Calculated properties

Within GGA-PBE, Mn3Ge in P6_3/mmc, hexagonal (+3.6% (10-10) biaxial strain, out-of-plane dimension fixed) is found to have an electronic density of states near the Fermi level (within about 0.2 eV) of 0.757 states/eV per atom, a spin polarisation near the Fermi level of 5.22 %, a largest local magnetic moment (spin contribution) of 2.004 Bohr magnetons, an E(ε) − E(0) of 30.00 meV/atom and a direction-averaged in-plane stress σip (positive for tension) of 10.90 GPa. Experiment gives unstrained Mn3Ge (hexagonal, P63/mmc) an ordered moment of 2 μB (for Mn, neutron diffraction).
Within LDA, NaCl-type InP is found to have an electronic density of states near the Fermi level (within about 0.2 eV) of 0.515 states/eV per atom and an average electron speed at the Fermi level of 7.836 10⁵ m/s.
Within GGA-PBEsol, B1 ScSb is found to have an electronic density of states near the Fermi level (within about 0.2 eV) of 0.185 states/eV per atom and an average electron speed at the Fermi level of 6.923 10⁵ m/s.
Within LDA, Ru2PtNiSi4 in Pm, monoclinic is found to have an electronic density of states near the Fermi level (within about 0.2 eV) of 0.218 states/eV per atom.
Cr3Si-type Nb3Sb (+1% (111) biaxial strain) was studied in optB88-vdW, where its electronic density of states near the Fermi level (within about 0.2 eV) equals 0.641 states/eV per atom.
Within PBE+rVV10L, TaMoIn6 in P4/mmm, tetragonal (+1.5% (100) biaxial strain) (remark: doubtful) is found to have an electronic density of states near the Fermi level (within about 0.2 eV) of 0.324 states/eV per atom and a spin polarisation near the Fermi level of 26.23 %.
Within WC, TiTaC2 in R-3m, rhombohedral is found to have an electronic density of states near the Fermi level (within about 0.2 eV) of 0.294 states/eV per atom and an average electron speed at the Fermi level of 6.809 10⁵ m/s.
Within LDA, TaVS5 in Pm, monoclinic is found to have an electronic density of states near the Fermi level (within about 0.2 eV) of 0.493 states/eV per atom.
ZrTiPd2Si4 in Pm, monoclinic (+2% (100) biaxial strain, out-of-plane dimension fixed) was studied in SCAN, where its electronic density of states near the Fermi level (within about 0.2 eV) equals 0.277 states/eV per atom.
bcc Ta (under 4 GPa) was studied in GGA-PBE, where its electronic density of states near the Fermi level (within about 0.2 eV) equals 1.320 states/eV per atom and its average electron speed at the Fermi level equals 6.019 10⁵ m/s.
ordered Hf0.5Zr0.5N in P4/mmm, tetragonal (+3% (100) biaxial strain, out-of-plane dimension fixed) was studied in GGA-PBEsol, where its electronic density of states near the Fermi level (within about 0.2 eV) equals 0.319 states/eV per atom, its average electron speed at the Fermi level equals 9.822 10⁵ m/s, its E(ε) − E(0) equals 39.40 meV/atom and its direction-averaged in-plane stress σip (positive for tension) equals 17.20 GPa.
Sr2RuSnO6 in P4/mmm, tetragonal (under 4 GPa) was studied in SCAN (remark: not the ground state), where its electronic density of states near the Fermi level (within about 0.2 eV) equals 0.181 states/eV per atom.
MgCd2CoO4 in P3m1, trigonal was studied in LDA (remark: not the ground state), where its electronic density of states near the Fermi level (within about 0.2 eV) equals 0.476 states/eV per atom, its spin polarisation near the Fermi level equals -83.41 % and its largest local magnetic moment (spin contribution) equals 2.523 Bohr magnetons.
Within vdW-DF-cx, bcc In is found to have an electronic density of states near the Fermi level (within about 0.2 eV) of 0.475 states/eV per atom, an elastic stiffness constant C11 of 40.77 GPa, an elastic stiffness constant C12 of 40.92 GPa and an elastic stiffness constant C44 of 11.03 GPa.
LaB6 in Pm-3m was studied in GGA-PBEsol, where its electronic density of states near the Fermi level (within about 0.2 eV) equals 0.128 states/eV per atom, its polycrystalline shear modulus in the Voigt-Reuss-Hill approximation equals 134.1 GPa, its Young's modulus (Voigt–Reuss–Hill average) equals 322.5 GPa, its elastic stiffness constant C11 equals 489.6 GPa, its elastic stiffness constant C12 equals 26.37 GPa and its elastic stiffness constant C44 equals 91.47 GPa. When it is measured, the Young's modulus is 488 GPa, the C11 is 474 GPa (single crystal, 200 K, ultrasonic), the C12 is 18.2 GPa (single crystal, 300 K, sound velocity) and the C44 is 84 GPa (single crystal, 200 K, ultrasonic).
InB3N2P2 in P3m1, trigonal was studied in LDA, where its electronic density of states near the Fermi level (within about 0.2 eV) equals 0.087 states/eV per atom.